r2SCAN+SOC run on orthorhombic BaCaSi (Pnma) (remark: The undoped crystal's own electrons and holes change the coefficient by 10 μV/K or more up to 10¹⁹ per cm³ at 600 K and up to 10²⁰ at 900 K, and the second set's often at heavier doping and lower temperature too. Those values, of which some even have their sign reversed, hang on the gap, and on giving electrons and holes the same relaxation time. r2SCAN usually makes a gap too narrow. HSE06 gives these bands a gap of 0.68 eV) finished: intrinsic Seebeck coefficient at room temperature with DOS scattering = -728 μV K⁻¹, intrinsic Seebeck coefficient at 600 K with DOS scattering = -379 μV K⁻¹, intrinsic Seebeck coefficient at 900 K with DOS scattering = -255 μV K⁻¹
r2SCAN+rVV10 run on orthorhombic CsLaZnTe₃ (Cmcm) finished: vibrational free energy F_vib at T = 50 K = 15 meV/atom, vibrational free energy F_vib at T = 100 K = 6 meV/atom, vibrational free energy F_vib at T = 200 K = -27 meV/atom, vibrational free energy F_vib at T = 298 K = -71 meV/atom, vibrational free energy F_vib at T = 600 K = -253 meV/atom, vibrational free energy F_vib at T = 1000 K = -554 meV/atom